[r2SCAN] monoclinic Tl2MoO4 [C2, monoclinic]: electron effective mass for density of states calculations = 6.6 m₀, effective DOS Nc (T = 300 K) = 4.3e+20 cm⁻³, energy offset of the second conduction band from the first = 0.18 eV, hole effective mass mh* = 1.4 m₀, mh* (DOS) = 1.4 m₀, valence band effective density of states Nv at 300 K = 4.2e+19 cm⁻³
[r2SCAN] cubic PdHg4 [Im-3m, cubic]: calculated band gap in the presence of spin-orbit coupling = 0.00 eV
[HSE06] monoclinic KTl2GaI4 [P2/m, monoclinic]: calculated min. direct gap = 2.54 eV, calculated band gap in the presence of spin-orbit coupling = 2.28 eV, calculated minimum direct band gap with spin-orbit coupling = 2.28 eV
[r²SCAN+rVV10 shifted to the HSE06 gap] rhombohedral HgHfCl6 [R-3, rhombohedral]: direct-transition absorption onset at α = 1 × 10⁴ cm⁻¹ = 3.65 eV, calculated E_onset − Eg = 0.23 eV, direct-transition absorption onset at α = 10 × 10⁴ cm⁻¹ = 4.14 eV, direct absorption coefficient at 589 nm = 0.00 per μm, ideal solar cell efficiency η (thickness L = 0.5 μm, direct absorption) = 0.8 %
[r2SCAN] monoclinic YAu2(SO4)4 [C2/m, monoclinic]: effective mass of electrons = 6.00 m₀
[r²SCAN+rVV10] monoclinic C10H12Cl2N2 [P2_1/c, monoclinic]: heat of formation = -0.23 eV/atom
[r2SCAN] Fe2As [P4/nmm]: imaginary part of the dielectric constant due to interband transitions at 3 eV = 11, imaginary part of the dielectric constant due to interband transitions at 5 eV = 9.7
[r2SCAN] rhombohedral Mg2Fe3As [R-3m, rhombohedral]: heat of formation = -0.06 eV/atom
[r2SCAN] LaInS3 [Pnma]: La-site Vzz = -1.21 ×10²¹ V/m², asymmetry parameter η of the La EFG tensor = 0.00, absolute value of the nuclear quadrupole coupling constant of lanthanum = 6.02 MHz, La NQR frequency ν_NQR (highest line) = 1.29 MHz, In-site Vzz = -5.70 ×10²¹ V/m², asymmetry parameter η of the In EFG tensor = 0.82
[r²SCAN+U] triclinic Sr2FeTeO6 [P-1, triclinic]: per-atom electron population of the occupied Fe(3d) states = 6.2, occupied Fe 3d band center relative to the valence band maximum = -3.51 eV, per-atom electron population of the occupied Te(5s) states = 0.7, occupied Te 5s band center relative to the valence band maximum = -10.91 eV, per-atom electron population of the occupied Te(5p) states = 1.2, occupied Te 5p band center relative to the valence band maximum = -7.02 eV
[r²SCAN+U] orthorhombic FeCm3O6 [Cmc2_1, orthorhombic]: energy offset ΔE to the next same-spin valence band = 0.00 eV
[r²SCAN+U shifted to the HSE06 gap] NbVMoO6 [C2/c]: static refractive index n(0) = 2.79, high-frequency dielectric constant ε∞ = 7.77, real part of the complex refractive index at 589 nm = 2.98, birefringence Δn at long wavelengths = 0.335, birefringence at a wavelength of 589 nm = 0.693, direct-transition absorption onset at α = 1 × 10⁴ cm⁻¹ = 1.20 eV
[r2SCAN] Ni7GeSb2P2 [I4/mmm]: CIELAB lightness L* = 84, CIELAB a* = -1, CIELAB b* (+ yellow, − blue) = 6, CIE 1976 a,b chroma = 6
[r²SCAN+rVV10] monoclinic C13H14Co [Pc, monoclinic]: B/G = 1.65, P-wave velocity VP = 3.76 km s⁻¹, transverse elastic wave velocity vt = 2.18 km s⁻¹, average acoustic velocity = 2.42 km s⁻¹, TD = 358 K, κph,min = 1.1 W m-1 K-1
[r2SCAN] tetragonal YPd12In3 [P4/mmm, tetragonal]: unscreened intraband plasma energy = 3.92 eV, minimum Drude plasma frequency over polarization directions = 3.14 eV, plasmonic figure of merit −ε′/ε″ at 633 nm = 0.04, solar absorptance of an opaque sample = 39 %, visible light transmission (VLT) through a 10 nm film = 19 %, spectral width of the indefinite-permittivity range = 0.00 eV
[r²SCAN+rVV10] triclinic KTlHg2Cl8 [P-1, triclinic]: energy above the convex hull = 40 meV atom⁻¹, cohesive energy = 2.37 eV/atom, D_calc = 4.53 g cm⁻³, heat of formation with spin-orbit effects included = -1.085 eV/atom
[r2SCAN] monoclinic NaAg(CN)2 [C2/c, monoclinic]: electron effective mass for density of states calculations = 1.6 m₀, effective DOS Nc (T = 300 K) = 5.1e+19 cm⁻³, energy offset of the second conduction band from the first = 0.00 eV, hole effective mass mh* = 2.0 m₀, mh* (DOS) = 5.4 m₀, valence band effective density of states Nv at 300 K = 3.1e+20 cm⁻³
[r2SCAN] monoclinic Bi3AlMo2O12 [C2/c, monoclinic]: elastic constant C46 = -1.4 GPa
[r²SCAN+rVV10] monoclinic Li3CeTh2Te6 [C2/m, monoclinic]: ⟨q_Bader⟩(Li) = 0.90 e, ⟨q_Bader⟩(Ce) = 1.55 e, ⟨q_Bader⟩(Th) = 1.87 e, ⟨q_Bader⟩(Te) = -1.34 e
[r²SCAN+rVV10] rhombohedral C6H14Cl6N2Pt [R-3m, rhombohedral]: per-atom electron population of the occupied C(2p) states = 2.9, occupied C 2p band center relative to the valence band maximum = -5.46 eV, per-atom electron population of the occupied Cl(3p) states = 5.4, occupied Cl 3p band center relative to the valence band maximum = -1.64 eV
[r2SCAN] trigonal MnPaReO6 [P-31c, trigonal]: average spin moment ms per Mn site including the moments it induces = 4.73 Bohr magnetons, average spin moment ms per Re site including the moments it induces = 1.73 Bohr magnetons
[HSE06] orthorhombic KYHgS3 [Cmcm, orthorhombic]: calculated bandgap energy = 2.89 eV
[r2SCAN] Ta4FeNi [I422]: per-atom electron population of the occupied Ta(5d) states = 4.0, mean energy of the filled tantalum 5d states measured from the Fermi level = -2.22 eV, per-atom electron population of the occupied Fe(3d) states = 6.9, mean energy of the filled iron 3d states measured from the Fermi level = -1.84 eV, per-atom electron population of the occupied Ni(3d) states = 8.7, mean energy of the filled nickel 3d states measured from the Fermi level = -2.83 eV
[r2SCAN] trigonal BiAlV2O8 [P-3m1, trigonal]: V–O nearest-neighbor distance = 1.63 angstrom, Al–O nearest-neighbor distance = 1.89 angstrom, Bi–O nearest-neighbor distance = 2.42 angstrom
[r2SCAN] trigonal ScHfCu2Sn2 [P3m1, trigonal], Sn-119 Mossbauer data: ⟨δ⟩ relative to CaSnO3 or SnO2 = 1.54 mm/s
[r²SCAN+rVV10] tetragonal Rb5AgO2S [P4/mmm, tetragonal]: electron effective mass in the ab plane = 1.1 m₀, effective mass of electrons along the crystallographic c axis = 1.6 m₀
[r2SCAN] orthorhombic GaTaO4 [Pbcn, orthorhombic]: per-atom electron population of the occupied Ga(4s) states = 0.5, occupied Ga 4s band center relative to the valence band maximum = -5.97 eV, per-atom electron population of the occupied Ga(4p) states = 0.7, occupied Ga 4p band center relative to the valence band maximum = -4.04 eV, per-atom electron population of the occupied Ta(5d) states = 2.2, occupied Ta 5d band center relative to the valence band maximum = -3.67 eV
[r2SCAN] rhombohedral Sc4NiRu2Sn [R-3m, rhombohedral]: elastic constant C11 = 190 GPa, elastic constant C12 = 99.0 GPa, elastic constant C13 = 82.2 GPa, elastic constant C33 = 193 GPa, elastic constant C44 = 43.2 GPa, elastic constant C14 = -15.2 GPa
[r2SCAN] hexagonal CaPdO3 [P6_322, hexagonal]: energy separation between the two highest valence bands = 0.00 eV
[r²SCAN+rVV10] triclinic NbSe2Br2 [P-1, triclinic]: per-atom electron population of the occupied Nb(4d) states = 4.0, per-atom electron population of the occupied Se(4p) states = 4.0, occupied Se 4p band center relative to the valence band maximum = -3.64 eV, per-atom electron population of the occupied Br(4p) states = 5.3, occupied Br 4p band center relative to the valence band maximum = -3.09 eV
[r²SCAN+rVV10] TlCeZnTe3 [Cmcm]: effective mass of electrons = 13.00 m₀
[r2SCAN] tetragonal YPd6Al [P4/mmm, tetragonal]: ωp = 3.86 eV, root mean square (RMS) electron velocity on the Fermi surface = 3.96 ×10⁵ m/s, ρ0 × λ = 15.6 ×10⁻¹⁶ Ω m², minimum plasma frequency = 3.78 eV, maximum Drude plasma frequency = 4.01 eV, ρ × λ (best axis) = 13.2 ×10⁻¹⁶ Ω m²